Computed values

Within HSE06, Cu on Ga's site near the interface of amorphous Al2O3 on amorphous InGaZnO4 (1.9 Å into the amorphous InGaZnO4 from interface 1) (remark: one site in one model; a metastable level; includes a wider rearrangement of the stack; its depth differs with its charge) is found to have a (+1/0) charge transition level above the VBM of amorphous InGaZnO<sub>4</sub> of 1.21 eV.

The recoil ejection of Ga from the surface of clean In<sub>0.5</sub>Ga<sub>0.5</sub>As(110) surface (kick along the outward normal to the Ga atom, which has 3 Ga-As bonds to the surface and lies 0.84 Å below the highest atom, 1.46 nm² cell at 0 K, one trajectory after a recoil of 6.373 eV) was studied in r²SCAN molecular dynamics, where its mag. moment on the Ga (atomic spheres, 13.94 fs) equals 0.00 μB, its mag. moment on the Ga (atomic spheres, 25.76 fs) equals 0.00 μB, its mag. moment on the Ga (atomic spheres, 41.8 fs) equals 0.17 μB, its mag. moment on the Ga (atomic spheres, 59.58 fs) equals 0.00 μB, its mag. moment on the Ga (atomic spheres, 75.15 fs) equals 0.00 μB and its mag. moment on the Ga (atomic spheres, 95.26 fs) equals 0.00 μB.

The reaction N-AlMe(OiPr)* + NH2 → N-Al(NH2)(OiPr)* + Me (ligand's substitution by a radical; following N-H* + AlMe2(OiPr) → N-AlMe(OiPr)* + CH4; the grafted Al is bonded to one N and one NH2 of the surface) on AlN(10-10), with one NH2 on each top Al and one H on each top N (0.93 nm² cell) was studied in transition-state theory on HSE06-D3(BJ)//r²SCAN+rVV10 (remark: not checked against measurements), where its log10 k<sub>ads</sub>→TS (k in s⁻¹) at 300 °C equals 0.7 and its log10 k<sub>ads</sub>→TS (k in s⁻¹) at 400 °C equals 2.5.

Within r2SCAN, an In atom (bonded to 5 O; 3.77 Å from the defect) at an O vacancy (charge 0; the missing O was bonded to 3 In; nearest metals In at 1.7 Å, In at 1.9 Å, In at 2.0 Å, In at 3.6 Å and Zn at 3.7 Å) in amorphous In-Ga-Zn oxide (In:Ga:Zn = 3:1:1) (remark: such values missed their lab check, which had only other elements; a learned potential made the glass) is found to have a C_Q(¹¹⁵In) of -229 MHz and a quadrupole asymmetry parameter η of 0.61.